First-principles data

clean TiN(100), reaction [C9H15N2]* + Ru(tmm)(CO)3 → [C9H15N2]Ru(tmm)(CO)2* + CO (Ru(tmm)(CO)3 = tricarbonyl(trimethylenemethane)ruthenium) at a full inhibitor layer of 1,3-diisopropylimidazol-2-ylidene (bound by IiPr → C9H15N2* + ½ H2; 1.7 per nm²), less one molecule per cell,, 1.78 nm² cell, gas at 10 Pa; transition-state theory on r2SCAN+rVV10 (remark: not checked against measurements; a lower path may exist; an upper limit; from a constrained structure, not a true saddle; other bonds change too; the true top may be higher; with estimated vibrations); activation energy of the reaction from the adsorbed state, from the local Arrhenius slope at 250 °C: 2.98 eV; log10 of the prefactor of the reaction from the adsorbed state in s⁻¹ at 250 °C: 13.1; log k (base 10, k in s⁻¹) for the surface reaction from the adsorbed state at 250 °C: -15.6; log10 of the reaction probability per impingement at T = 250 °C: -21.4
clean Ru(0001), reaction Hf(MeCp)2Me2 → HfC7H10* + C6H7* + CH3* (in which further bonds part too; Hf(MeCp)2Me2 = dimethylbis(methylcyclopentadienyl)hafnium), 1.57 nm² cell, gas at 10 Pa; transition-state theory on optB88-vdW//r2SCAN+rVV10 (remark: r2SCAN+rVV10 missed its lab check on sticking probabilities; a higher saddle may lie on the way; a lower path may exist; other bonds change too; the adsorbed molecule has a nearly broken bond; the saddle may be that of another motion); activation energy of the reaction from the adsorbed state, from the local Arrhenius slope at 250 °C: 0.08 eV; log k (base 10, k in s⁻¹) for the surface reaction from the adsorbed state at 250 °C: 12.3
clean Cu(100), reaction [C4H9S]* + MoCl5 → Cl* + [C4H9S]MoCl4 at a full inhibitor layer of butanethiol (bound by BuSH → C4H9S* + ½ H2; 5.9 per nm²), 1.01 nm² cell, gas at 10 Pa; transition-state theory on optB88-vdW//r2SCAN+rVV10 (remark: not checked against measurements; a lower path may exist; an inhibitor lifts off the surface, over an unknown barrier; each molecule is taken to wait as the bound ion; from a constrained structure, not a true saddle; includes a rearrangement of the surface; other bonds change too; the adsorbed precursor is ionized, so this holds only at about one per cell; the top may be a constrained point on the way into the layer; with estimated vibrations); activation energy of the reaction from the adsorbed state, from the local Arrhenius slope at 400 °C: 2.10 eV; log k (base 10, k in s⁻¹) for the surface reaction from the adsorbed state at 400 °C: -3.6
methylated amorphous SiO$_2$ with 2.8 × 10¹⁴ Si-CH$_3$/cm² and 1.4 × 10¹⁴ OH/cm² (SiOCH model), reaction C10H23Si* + H2 → C10H24Si + H* at a full inhibitor layer of (dimethylamino)dimethyl(octyl)silane (bound by SiMe2(nOct)(NMe2) + H* → SiC10H23* + C2H7N; 0.7 per nm²), 1.45 nm² cell, gas at 10 Pa; transition-state theory on rev-vdW-DF2//r2SCAN+rVV10 (remark: r2SCAN+rVV10 missed its lab check on layers' densities and losses; crowded by its periodic images; one patch of a glass that a learned potential made; the slab may have a lower form); activation energy of the reaction from the adsorbed state, from the local Arrhenius slope at 250 °C: 2.50 eV; log k (base 10, k in s⁻¹) for the surface reaction from the adsorbed state at 250 °C: -13.1; base-10 logarithm of the reverse rate coefficient in s⁻¹ at 250 °C: -2.4; log10 of the reaction probability per impingement at T = 250 °C: -26.1
clean W(110), reaction Hf(NMe2)4 → C8H23HfN4* + H* (by C-H scission; Hf(NMe2)4 = tetrakis(dimethylamido)hafnium) at a full inhibitor layer of 1-octanethiol (bound by OctSH → C8H17S* + ½ H2; 6.1 per nm²), less one molecule per cell,, 1.48 nm² cell, gas at 10 Pa; transition-state theory on optB88-vdW//r2SCAN+rVV10 (remark: not checked against measurements; from a constrained structure, not a true saddle; the inhibitors move aside, over an unknown barrier; with estimated vibrations); activation energy of the reaction from the adsorbed state, from the local Arrhenius slope at 250 °C: 5.21 eV; log k (base 10, k in s⁻¹) for the surface reaction from the adsorbed state at 250 °C: -41.7; log10 of the reaction probability per impingement at T = 250 °C: -54.2
a-HfO$_2$ with a surface OH coverage of 6.7 per nm², reaction O-H* + ZrCp(NMe2)3 → O-Zr(C5H5)(NMe2)2* + HNMe2 (ZrCp(NMe2)3 = (cyclopentadienyl)tris(dimethylamido)zirconium) at a full inhibitor layer of aniline (bound by aniline + OH* → C6H6N* + H2O; 4.2 per nm²), 1.19 nm² cell, gas at 10 Pa; transition-state theory on r2SCAN+rVV10 (remark: not checked against measurements; a surface atom is drawn up, over an unknown barrier; from a constrained structure, not a true saddle; one patch of a glass that a learned potential made; with estimated vibrations); activation energy of the reaction from the adsorbed state, from the local Arrhenius slope at 250 °C: 2.11 eV; log10 of the prefactor of the reaction from the adsorbed state in s⁻¹ at 250 °C: 9.7; log k (base 10, k in s⁻¹) for the surface reaction from the adsorbed state at 250 °C: -10.6; base-10 logarithm of the reverse rate coefficient in s⁻¹ at 250 °C: 10.5; log10 of the reaction probability per impingement at T = 250 °C: -23.5
hydrogen-terminated silicon (110) surface with one H atom on each topmost Si, reaction Si-H* + Ru(tmm)(CO)3 → Si-Ru(CO)3(tmm·H)* (Ru(tmm)(CO)3 = tricarbonyl(trimethylenemethane)ruthenium), 1.25 nm² cell, gas at 10 Pa; transition-state theory on ωB97M-V//r2SCAN+rVV10 (remark: r2SCAN+rVV10 missed its lab check on sticking probabilities; from a constrained structure, not a true saddle; with estimated vibrations); activation energy of the reaction from the adsorbed state, from the local Arrhenius slope at 250 °C: 2.00 eV; log k (base 10, k in s⁻¹) for the surface reaction from the adsorbed state at 250 °C: -6.2; base-10 logarithm of the reverse rate coefficient in s⁻¹ at 250 °C: -1.0; log10(forward TOF / s⁻¹) at 250 °C, without the back reaction: -15.6
clean TiC(100), reaction HfCp(NMe2)3 → Hf(C5H5)(NMe2)2* + NMe2* (HfCp(NMe2)3 = (cyclopentadienyl)tris(dimethylamido)hafnium), 1.21 nm² cell, gas at 10 Pa; transition-state theory on rev-vdW-DF2//r2SCAN+rVV10 (remark: this method missed its lab check on sticking probabilities; a higher saddle may lie on the way; crowded by its periodic images; the saddle covers only part of the step; the saddle may be that of another motion); activation energy of the reaction from the adsorbed state, from the local Arrhenius slope at 250 °C: 0.38 eV; log k (base 10, k in s⁻¹) for the surface reaction from the adsorbed state at 250 °C: 9.1; base-10 logarithm of the reverse rate coefficient in s⁻¹ at 250 °C: 6.5; log10(forward TOF / s⁻¹) at 250 °C, without the back reaction: 1.8
a-Si$_3$N$_4$ slab terminated by NH$_2$ (4.3 nm⁻²) and NH (4.3 nm⁻²), reaction N-H* + Ru(tmm)(CO)3 → N-Ru(CO)3(tmm·H)* (Ru(tmm)(CO)3 = tricarbonyl(trimethylenemethane)ruthenium) at a full inhibitor layer of pinacolborane (bound by HBpin + H* → BC6H12O2* + H2; 1.7 per nm²), less one molecule per cell,, 1.16 nm² cell, gas at 10 Pa; transition-state theory on ωB97M-V//r2SCAN+rVV10 (remark: not checked against measurements; its edge-sharing tetrahedra may be unusually reactive; one patch of a glass that a learned potential made; the slab has a lower form; with estimated vibrations); activation energy of the reaction from the adsorbed state, from the local Arrhenius slope at 250 °C: 1.37 eV; log k (base 10, k in s⁻¹) for the surface reaction from the adsorbed state at 250 °C: -0.1; base-10 logarithm of the reverse rate coefficient in s⁻¹ at 250 °C: 5.5; log10(forward TOF / s⁻¹) at 250 °C, without the back reaction: -5.9
a-Al$_2$O$_3$ with a surface OH coverage of 7.2 per nm², reaction O-H* + InMe3 → O-InMe2* + CH4 (InMe3 = trimethylindium) at a full inhibitor layer of (dimethylamino)trimethylsilane (bound by SiMe3(NMe2) + H* → SiC3H9* + C2H7N; 2.7 per nm²), 1.11 nm² cell, gas at 10 Pa; transition-state theory on ωB97M-V//r2SCAN+rVV10 (remark: not checked against measurements; from a constrained structure, not a true saddle; one patch of a glass that a learned potential made; the slab has a lower form; with estimated vibrations); activation energy of the reaction from the adsorbed state, from the local Arrhenius slope at 250 °C: 0.83 eV; log k (base 10, k in s⁻¹) for the surface reaction from the adsorbed state at 250 °C: 3.3; base-10 logarithm of the reverse rate coefficient in s⁻¹ at 250 °C: -11.6; log10 of the reaction probability per impingement at T = 250 °C: -7.2
hydroxylated monoclinic ZrO2(-111), with 4.5 bridging OH per nm², carrying the product of O-H* + Ru(EtCp)(dmpd) → O-Ru(EtCp)* + Hdmpd, reaction Ru(EtCp)* + H2 → RuH(EtCp)* + H* (with that H on an atom that held the fragment), 1.33 nm² cell, gas at 10 Pa; transition-state theory on HSE06-D3(BJ)//r2SCAN+rVV10 (remark: not checked against measurements; a barrierless path may exist; includes a rearrangement of the surface; the adsorbed and transition states count from slightly different forms of the surface; the reference surface relaxed to a lower form; the surface rearranged as it relaxed; with estimated vibrations); activation energy of the reaction from the adsorbed state, from the local Arrhenius slope at 250 °C: 0.35 eV; log k (base 10, k in s⁻¹) for the surface reaction from the adsorbed state at 250 °C: 8.7; log10(forward TOF / s⁻¹) at 250 °C, without the back reaction: -0.1
clean Rh(111), reaction Ru(EtCp)2 → Ru(EtCp)* + EtCp* (Ru(EtCp)2 = bis(ethylcyclopentadienyl)ruthenium) at a full inhibitor layer of butanethiol (bound by BuSH → C4H9S* + ½ H2; 7.0 per nm²), 0.99 nm² cell, gas at 10 Pa; transition-state theory on optB88-vdW//r2SCAN+rVV10 (remark: not checked against measurements; a surface atom is drawn up, over an unknown barrier; from a constrained structure, not a true saddle; its electronic state is in doubt; r2SCAN+rVV10's magnetism here may be an artefact; the top may be a constrained point on the way into the layer; with estimated vibrations); activation energy of the reaction from the adsorbed state, from the local Arrhenius slope at 250 °C: 4.74 eV; log k (base 10, k in s⁻¹) for the surface reaction from the adsorbed state at 250 °C: -32.7; log10 of the reaction probability per impingement at T = 250 °C: -44.0